Simulation summary

Cu interstitial near the amorphous Al2O3/amorphous InGaZn4O7 interface, z = 1.8 Å into a-Al2O3 (z = 0 at interface 1), nearest bonded atoms 4 O at q = +3 and 4 O at q = +1
functional: HISS
remark: one site in one model; the glass itself may hold the carrier; not converged with the cell's size; the same calculation in HSE06 missed its lab check
thermodynamic charge-state transition energy (+3/+2) measured from the valence band top of amorphous InGaZn4O7: 0.49 eV

Ga_Hf defect near the interface between amorphous HfO2 and the amorphous InGaZn4O7 beneath it, a-HfO2 side, 1.2 Å from interface 2, site with 6 O nearest neighbors
functional: HISS
remark: one site in one model; a metastable level in HSE06; not converged with the cell's size; the same calculation in HSE06 missed its lab check
thermodynamic charge-state transition energy (0/-1) measured from the valence band top of amorphous InGaZn4O7: 1.42 eV